HSEsol run on Ag2AsS3 (space group Imm2) (remark: doubtful: it relaxed to a cell whose proportions differ from the given one's by over 8%) finished: calculated band-gap energy = 0.00 eV
GGA-PBEsol run on strontium bismuth sulfide (SrBi2S4) (space group Cmcm) (remark: without LO-TO splitting) finished: highest optical phonon frequency at Γ = 294 cm⁻¹